DFT results

| Formula | Method | Remark | Activation barrier with respect to the separately adsorbed reactants [eV] |
|---|---|---|---|
| surface reaction MoO₂I₂(ads) + BH₂(ads) → MoO₂I(ads) + BH₂I(ads) on Mo(321) | RPBE//rev-vdW-DF2 | only an estimate, as no saddle converged | 1.33 |
| surface reaction RhCl(CO)₂(ads) + BH₂(ads) → Rh(CO)₂(ads) + BH₂Cl(ads) on Rh(211) | RPBE//rev-vdW-DF2 | - | 0.71 |
| Ru(CH₃)Cl₃* + H* → RuCl₃* + CH₄* on Ru(0001) | r²SCAN+rVV10//rev-vdW-DF2 | the same calculation in rev-vdW-DF2 missed its lab check; the saddle is only one stage's, and another may be higher; DFT didn't follow the whole path; the top lies below the separated reactants or products | 0.74 |
| CHC(CF₃)O* + O* → CC(CF₃)O* + OH* on Ir(111) | RPBE//rev-vdW-DF2 | - | 1.75 |